Calculated properties

2H-tungsten(IV) selenide, +3% [112̄0]/[0001] shear strain; HSE06+D3; theoretical smallest valence-to-conduction band gap at the same k-point 2.038 eV; energy difference ΔE with respect to the unstrained lattice 0.816 meV/atom; shear component of the stress tensor 0.425 GPa; vs expt.: unstrained WSe2 (2H, P63/mmc): smallest direct gap 1.71 eV (77 K, A exciton transition energy, exciton binding not added)